DFT results

the gas-phase dissociation Te(iPr)2 → Te(iPr) + iPr / B2GP-PLYP-D3(BJ)//ωB97X-D3(BJ) (remark: not checked against measurements; a structure keeps a stray imaginary mode) / energy required to break the bond at T = 0 K 2.03 eV
gas-phase dissociation SiHMeCl → SiHMe + Cl / B2GP-PLYP-D3(BJ)//ωB97X-D3(BJ) (remark: not checked against measurements) / energy required to break the bond at T = 0 K 3.78 eV
the gas-phase dissociation BMe3(AsH3) → BMe3 + AsH3 / r2SCAN-D4//ωB97X-D3(BJ) (remark: not checked against measurements) / energy required to break the bond at T = 0 K 0.05 eV
gas-phase dissociation NbMe5 → NbMe4 + CH3 / r2SCAN-D4//ωB97X-D3(BJ) (remark: not checked against measurements) / energy required to break the bond at T = 0 K 1.84 eV
the gas-phase dissociation InCl2(OCH2CF3) → InCl(OCH2CF3) + Cl / B2GP-PLYP-D3(BJ)//ωB97X-D3(BJ) (remark: not checked against measurements) / energy required to break the bond at T = 0 K 3.69 eV
the gas-phase dissociation InEt2(hmds) → InEt(hmds) + C2H5, hmds: bis(trimethylsilyl)amido / B2GP-PLYP-D3(BJ)//ωB97X-D3(BJ) (remark: not checked against measurements) / energy required to break the bond at T = 0 K 2.43 eV
dissociation of BiOF into BiO and F in the gas phase / r2SCAN-D4//ωB97X-D3(BJ) (remark: not checked against measurements) / energy required to break the bond at T = 0 K 3.98 eV
gas-phase dissociation allyl → CH2=C=CH2 + H, parent molecule: allyl radical / PBE0-D3(BJ)//ωB97X-D3(BJ) (remark: not checked against measurements) / energy required to break the bond at T = 0 K 2.48 eV